{"formula": "hexagonal Zn3Ni2IrZr3", "sg": "P-62m", "xc": "PBEsol", "remark": "without LO-TO splitting", "highest zone-center phonon [cm⁻¹]": 248}
{"formula": "monoclinic Cu2Au5", "sg": "C2/c", "xc": "PET-OMAD-S (machine-learned potential)", "remark": "without LO-TO splitting", "highest zone-center phonon [cm⁻¹]": 174}
{"formula": "In2SeS", "sg": "Imm2", "xc": "PET-OMAD-S+D3(BJ) (machine-learned potential)", "remark": "without LO-TO splitting", "highest zone-center phonon [cm⁻¹]": 293}
{"formula": "tetragonal Cu2Ni3Co", "sg": "P4mm", "xc": "PBEsol", "remark": "without LO-TO splitting", "highest zone-center phonon [cm⁻¹]": 298}
{"formula": "tetragonal LiNaTe", "sg": "P4/nmm", "xc": "PBEsol", "remark": "without LO-TO splitting", "highest zone-center phonon [cm⁻¹]": 362}
{"formula": "tetragonal Ga5PtRh4", "sg": "P4/mmm", "xc": "PBEsol", "remark": "without LO-TO splitting", "highest zone-center phonon [cm⁻¹]": 241}
{"formula": "hexagonal KRb2As", "sg": "P6_3/mmc", "xc": "PBEsol", "remark": "without LO-TO splitting", "highest zone-center phonon [cm⁻¹]": 127}
{"formula": "rhombohedral Hf2CSb", "sg": "R-3m", "xc": "PBEsol", "remark": "without LO-TO splitting", "highest zone-center phonon [cm⁻¹]": 587}
{"formula": "tetragonal Ta8Ti", "sg": "I4/mmm", "xc": "EAM (force field)", "remark": "without LO-TO splitting", "highest zone-center phonon [cm⁻¹]": 221}
{"formula": "tetragonal Zn3CrZr4", "sg": "P4/mmm", "xc": "MACE-MPA-0 (machine-learned potential)", "remark": "without LO-TO splitting", "highest zone-center phonon [cm⁻¹]": 187}
{"formula": "rhombohedral Bi8Pd3Pt", "sg": "R-3", "xc": "PBEsol", "remark": "without LO-TO splitting", "highest zone-center phonon [cm⁻¹]": 161}
{"formula": "orthorhombic PdK2F3Br", "sg": "Amm2", "xc": "SevenNet-l3i5 (machine-learned potential)", "remark": "without LO-TO splitting", "highest zone-center phonon [cm⁻¹]": 439}
{"formula": "tetragonal CrBa2O3F", "sg": "P4/nmm", "xc": "PET-OMat-S (machine-learned potential)", "remark": "without LO-TO splitting", "highest zone-center phonon [cm⁻¹]": 575}
{"formula": "SrCaAu2Sn2", "sg": "P-3m1", "xc": "PBEsol", "remark": "without LO-TO splitting", "highest zone-center phonon [cm⁻¹]": 205}
{"formula": "tetragonal InBa4O", "sg": "I4_1/a", "xc": "PBEsol", "remark": "without LO-TO splitting", "highest zone-center phonon [cm⁻¹]": 254}
{"formula": "trigonal Zn2Ni3Mn", "sg": "P-3m1", "xc": "r2SCAN", "remark": "without LO-TO splitting", "highest zone-center phonon [cm⁻¹]": 268}